First-principles data

ZrGeF6 [No. 13]; r2SCAN+rVV10; second-order elastic constant C46 -4.3 GPa
alpha-Sr2Cu(BO3)2; r2SCAN; second-order elastic constant C46 3.6 GPa
Zr5Fe [No. 12]; r2SCAN; second-order elastic constant C46 -13.2 GPa
Sc2Co2Zn [No. 15]; r2SCAN; second-order elastic constant C44 31.9 GPa; second-order elastic constant C55 39.8 GPa; second-order elastic constant C66 38.0 GPa; second-order elastic constant C15 -20.8 GPa; second-order elastic constant C25 2.9 GPa; second-order elastic constant C35 3.9 GPa
Zr2NiRh [No. 11]; r2SCAN; second-order elastic constant C44 61.2 GPa; second-order elastic constant C55 24.3 GPa; second-order elastic constant C66 56.7 GPa; second-order elastic constant C15 8.0 GPa; second-order elastic constant C25 3.8 GPa; second-order elastic constant C35 1.2 GPa
Ti6Pt7Al16 [No. 225]; r2SCAN; second-order elastic constant C11 224 GPa; second-order elastic constant C12 117 GPa; second-order elastic constant C44 94.7 GPa
(C8H14N2)Cl2 [P-1]; r2SCAN+rVV10; second-order elastic constant C44 9.9 GPa; second-order elastic constant C55 11.0 GPa; second-order elastic constant C66 4.2 GPa; second-order elastic constant C14 -0.8 GPa; second-order elastic constant C15 -1.5 GPa; second-order elastic constant C16 -3.2 GPa
K2Hg2(SO3)Cl4 [No. 11]; r2SCAN; second-order elastic constant C11 35.6 GPa; second-order elastic constant C12 12.4 GPa; second-order elastic constant C13 15.9 GPa; second-order elastic constant C22 38.4 GPa; second-order elastic constant C23 15.3 GPa; second-order elastic constant C33 39.4 GPa
NaTc12Br25 [No. 2]; r2SCAN+rVV10; second-order elastic constant C45 0.6 GPa; second-order elastic constant C46 1.8 GPa; second-order elastic constant C56 3.5 GPa
Sr2CuAl [No. 160]; r2SCAN+rVV10; second-order elastic constant C11 41.0 GPa; second-order elastic constant C12 19.7 GPa; second-order elastic constant C13 13.9 GPa; second-order elastic constant C33 25.3 GPa; second-order elastic constant C44 6.1 GPa; second-order elastic constant C14 2.9 GPa
Cu2Al2Te3Se [No. 5]; r2SCAN+rVV10; second-order elastic constant C11 100 GPa; second-order elastic constant C12 50.0 GPa; second-order elastic constant C13 38.0 GPa; second-order elastic constant C22 84.5 GPa; second-order elastic constant C23 49.8 GPa; second-order elastic constant C33 98.3 GPa
Sn2GeS4 [No. 14]; r2SCAN+rVV10; second-order elastic constant C46 2.7 GPa
MnPd6Zn5 [Cmmm]; r2SCAN; second-order elastic constant C11 223 GPa; second-order elastic constant C12 113 GPa; second-order elastic constant C13 138 GPa; second-order elastic constant C22 227 GPa; second-order elastic constant C23 138 GPa; second-order elastic constant C33 183 GPa
Sr2Pt5Au5 [No. 47]; r2SCAN; second-order elastic constant C44 52.6 GPa; second-order elastic constant C55 38.5 GPa; second-order elastic constant C66 52.2 GPa
ZrWO4 [No. 141]; r2SCAN+U; second-order elastic constant C11 580 GPa; second-order elastic constant C12 124 GPa; second-order elastic constant C13 133 GPa; second-order elastic constant C33 574 GPa; second-order elastic constant C44 108 GPa; second-order elastic constant C66 98.8 GPa
HfNb2Al [No. 123]; r2SCAN (remark: elastically unstable); second-order elastic constant C11 153 GPa; second-order elastic constant C12 191 GPa; second-order elastic constant C13 94.5 GPa; second-order elastic constant C33 243 GPa; second-order elastic constant C44 63.7 GPa; second-order elastic constant C66 122 GPa
Mg3FeAl12Si4O24(BO3)4 [Pm]; r2SCAN+U; second-order elastic constant C46 0.1 GPa
YScHg [No. 11]; r2SCAN; second-order elastic constant C11 87.1 GPa; second-order elastic constant C12 56.6 GPa; second-order elastic constant C13 60.5 GPa; second-order elastic constant C22 109 GPa; second-order elastic constant C23 46.6 GPa; second-order elastic constant C33 103 GPa
CsAu(NH3) [No. 15]; r2SCAN; second-order elastic constant C46 0.3 GPa
W4B3 [No. 12]; r2SCAN; second-order elastic constant C11 537 GPa; second-order elastic constant C12 207 GPa; second-order elastic constant C13 297 GPa; second-order elastic constant C22 524 GPa; second-order elastic constant C23 236 GPa; second-order elastic constant C33 448 GPa
SrRh4As3 [No. 123]; r2SCAN; second-order elastic constant C11 218 GPa; second-order elastic constant C12 106 GPa; second-order elastic constant C13 72.8 GPa; second-order elastic constant C33 110 GPa; second-order elastic constant C44 36.8 GPa; second-order elastic constant C66 96.8 GPa
nickel phosphorus trisulfide [No. 148]; r2SCAN+rVV10; second-order elastic constant C15 -3.0 GPa
V2W3Cr [No. 65]; r2SCAN; second-order elastic constant C44 86.5 GPa; second-order elastic constant C55 86.3 GPa; second-order elastic constant C66 143 GPa
Ho5S7 [No. 12]; r2SCAN; second-order elastic constant C44 28.2 GPa; second-order elastic constant C55 43.3 GPa; second-order elastic constant C66 61.5 GPa; second-order elastic constant C15 -6.7 GPa; second-order elastic constant C25 -2.3 GPa; second-order elastic constant C35 1.2 GPa